Calculated properties

With r2SCAN meta-GGA, we obtain for neutral V_Co in Co1 Fe1 Si4 in R-3m (simulation box of 24 atoms) a density of states within about 0.4 eV of the Fermi level of 0.513 states/eV per atom.
Calculations on a film, in (001) orientation, of Cr1 P1 (~9 Å thick) with DFT-LDA (remark: doubtful) yield a density of states within about 0.2 eV of the Fermi level of 1.179 states/eV per atom.